First-principles data

Q: What does DFT (PBEsol) give for a neutral V(Te) center (next to 3 Re) in MoRe3S4Te4 (R3m, #160) (24 atoms/cell)?
A: The mean radial displacement of the defect's first coordination shell (positive outward) is 0.013 angstrom and the greatest distance moved by any host atom is 0.078 angstrom.

Q: What does DFT (PBE) give for a Bi(Si) center in Ag2O6SiTe (R3, #146) (1 of 4 replaced) (remark: doubtful: it includes the strain energy of another functional's geometry)?
A: The substitution energy E_sub is 5.81 eV.

Q: What does r2SCAN0 give for As4Ge3 (P-43m, #215) (remark: doubtful: the step to a band edge, which was taken from another method's bands, may not hold here)?
A: The theoretical band gap is 1.49 eV.

Task: estimate the DFT (PBE) result for the (100) surface of CoNiSi2 (P21) (4.5 Å film).
Answer: E_surf 1.31 J/m^2

Task: estimate the DFT (PBEsol) result for a GeNiPd(100) slab (P4/nmm, #129) (d_slab = 7.2 Å).
Answer: E_surf 1.77 J/m^2

Task: estimate the GFN1-xTB (tight binding) result for W14TaMo (I-42m).
Answer: bulk modulus 275 GPa

Task: estimate the PET-OMAD-S (machine-learned potential) result for N5Sc4Y (I4/mmm, #139).
Answer: bulk modulus 191 GPa

Q: What does DFT (PBE) give for the (11-20) surface of TaVC2 (R-3m) (7.7 Å film)?
A: The mean NN distance is 2.060 angstrom, the z_max − z_min of the slab's atomic positions is 6.200 angstrom and the shortest interatomic distance is 1.944 angstrom.

Task: estimate the hybrid DFT (HSE06) result for In2SeS (P-6m2).
Answer: theoretical largest gap near E_F 1.389 eV and theoretical highest occupied to lowest unoccupied eigenvalue gap 1.389 eV

Task: estimate the DFT (r2SCAN) result for Ga substituting for Si in willemite-II Si3N4 (I-43d) (1 in 12).
Answer: substitution energy E_sub 3.20 eV

Q: What does DFT (r2SCAN) give for the (111) surface of L12 Fe3Ga (Pm-3m) (6.3 Å film)?
A: The total magnetic moment per atom is 1.97 Bohr magnetons per atom.

Q: What does RPBE give for the (110) surface of Ti2GaAl (Pmmm) (11.6 Å film)?
A: The WF is 4.15 eV.

Task: estimate the DFT (r2SCAN) result for a neutral Va(Cl) center (5-fold site) in Cl8Li6V Suzuki phase (30 atoms/cell).
Answer: net spin magnetization integrated over the cell 6.999 μ_B and highest spin magnetic moment among all atomic sites 2.907 μ_B

Q: What does DFT (PBEsol) give for ordered ZnS0.8Se0.2 (R3m, #160)?
A: The electron band mass is 0.15 mₑ.

Task: estimate the optB88-vdW result for Sb substituting for Sn in alpha-SnO (P4/nmm) (1 in 16).
Answer: average DOS within approximately ±0.4 eV of the Fermi level 0.068 states/eV per atom

Q: What does DFT (PBEsol) give for Bi2TaNb3Ge4Sb2 (I4mm)?
A: The formation energy is -0.28 eV per atom.